Calculated properties

According to r2SCAN, Mg3SSe2 in Immm (at 2.5 GPa) has a volume per atom of 18.8 Å³/atom.